First-principles data

Crystal	System	Method	Remark	Segregation energy from a substitutional site in bulk Rh (negative if bound) (most stable site) [eV]
Co at the Σ5 (210)[001] symmetric tilt grain boundary in fcc Rh	one solute atom per 0.81 nm²	RPBE	the same calculation in r2SCAN missed its lab check	-0.21